Simulation summary

Formula  Symmetry  Case  Theory  Remark  Result
CoCl2 (10-14) with one CoCl2 unit added  -  reaction Co(CH3CN)* + 2 Cl* → CoCl2(CH3CN)(g) at the added Co atom (originally bonded to 4 Cl), 1.49 nm² cell  r2SCAN+rVV10  not checked against measurements  desorption energy of the etch product 2.07 eV
Ga3AlP4  P-43m  Cr on Ga's site, an ordered alloy  hybrid DFT (HSE06)  -  distance from the Cr atom to its nearest neighbour, P (charge +1) 2.33 Å; displacement of the Cr atom from the lattice site (charge +1) 0.01 Å; distance from the Cr atom to its nearest neighbour, P (charge 0) 2.36 Å; displacement of the Cr atom from the lattice site (charge 0) 0.12 Å; distance from the Cr atom to its nearest neighbour, P (charge -1) 2.41 Å; displacement of the Cr atom from the lattice site (charge -1) 0.01 Å
surface reaction BF3_ads → BF2_ads + F_ads on single-crystal Rh(100)  -  -  optB88-vdW//rev-vdW-DF2  the same calculation in rev-vdW-DF2 missed its lab check  activation barrier from the adsorbed reactant 0.75 eV; energy of the transition state relative to the gas-phase reactant 0.48 eV
the reaction Co(acac)3* → Co(CH3C(O)CC(CH3)O)(acac)2* + H* on Co/Si-terminated CoSi2(110)  -  acac: acetylacetonate  rev-vdW-DF2  this method puts whole depositions too far uphill  reaction energy (each species adsorbed separately) -1.05 eV
O interstitial defect in the vicinity of the orthorhombic Hf0.5Zr0.5O2(100)/a-SiO2 interface  -  1.0 Å into the amorphous SiO2 from interface 2, bonded to 1 O at charge +2, bonded to 1 Hf + 1 Si at charge -2  TASK  one site in one model; shallow levels aren't counted; includes a wider rearrangement of the stack; the defect moves or rebonds away from this site; its depth differs with its charge  stable charge with the Fermi level at the VBM of orthorhombic Hf0.5Zr0.5O2 2 e; stable charge with the Fermi level at the CBM of orthorhombic Hf0.5Zr0.5O2 -2 e
WSi2  I4/mmm  freestanding 1.14 nm (110) film, 5 atomic layers, with 5.6 F atoms/nm² adsorbed in an ordered layer on the top face  PBEsol on rescaled r2SCAN geometries  functionals differ widely on its moments  largest atomic magnetic moment 0.00 μB
amorphous HfO2 on amorphous Al2O3  -  Hf atom (bonded to 5 O at 2.03 to 2.76 Å; 1.8 Å from the defect's centre; 0.5 Å into the amorphous HfO2 from the interface) at an O vacancy (charge -2; 0.5 Å into the amorphous HfO2 from the interface) in a stack  hybrid DFT (HSE06)  one small model of the interface; includes a wider rearrangement of the stack  intrinsic-atomic-orbital (IAO) charge of Hf (ground state) 1.15 e
Au(111) (clean surface)  -  ordered monolayer of the carboxylic acid C12H24O3 (R-COOH → RCOO* + ½ H2, R = 11-hydroxyundecyl), 3.92 molecules per nm², 2 per cell  rev-vdW-DF2  not checked against measurements; without the herringbone reconstruction  reaction energy per molecule (from the uncoated surface and the gas, negative if favourable) -0.73 eV; reaction energy per area (from the uncoated surface and the gas, negative if favourable) -2.9 eV/nm²; work function of the uncoated surface 5.49 eV
interstitially incorporated Ru in amorphous La2Hf2O7  -  Fermi level at mid-gap  DD-PBE0 on r2SCAN geometries  not checked against measurements; a learned potential made the glass  most stable charge state 2 e
amorphous In-Zn oxide (In:Zn = 1:1)  -  O atom (of a hydroxyl; neighbours Zn at 1.98 Å (which has 4 O), In at 2.15 Å (5 O), Zn at 2.20 Å (4 O); H at 1.004 Å; 1.0 Å from the defect) at interstitial H (charge +1; as a hydroxyl; nearest metals Zn at 2.5 Å, Zn at 2.5 Å, In at 2.6 Å, Zn at 2.9 Å and Zn at 2.9 Å), 1 eV broadening, energy scale calibrated to ZnO's measured peak  r2SCAN with half a core hole  not checked against measurements; a learned potential made the glass  peak cross-section of the O K-edge absorption (1st of 2 peaks) 0.72 Mb; peak cross-section of the O K-edge absorption (2nd of 2 peaks) 1.42 Mb
reactant complex of the gas-phase abstraction Mo((CH3)3CN)2Cl2 + CH3 → Mo((CH3)3CN)2Cl + CH3Cl  -  doublet  ωB97X-D3(BJ)  -  entropy at 298 K and 1 bar relative to the separated reactants -124.1 J/(mol K); Mo-C distance (additional bond between the two reactants) 2.93 Å; Mo-C Mayer bond order (additional bond between the two reactants) 0.27; total Hirshfeld charge on the first reactant's atoms -0.05 e; net spin population on the first reactant's atoms 0.15
bare anatase TiO2(101)  -  reaction MeOH → OMe* + H* (dissociative adsorption), 1.16 nm² cell  transition-state theory on RPBE//r2SCAN+rVV10  r2SCAN+rVV10 missed its lab check on barriers  log10 of the rate of crossing the barrier in s⁻¹ (from the gas at 1 Torr, per free site, 400 °C) 0.3; log10 of the rate constant of crossing the barrier in s⁻¹ (from the adsorbed state, 100 °C) 6.0; log10 of the rate constant of crossing the barrier in s⁻¹ (from the adsorbed state, 200 °C) 7.4; log10 of the rate constant of crossing the barrier in s⁻¹ (from the adsorbed state, 300 °C) 8.3; log10 of the rate constant of crossing the barrier in s⁻¹ (from the adsorbed state, 400 °C) 9.0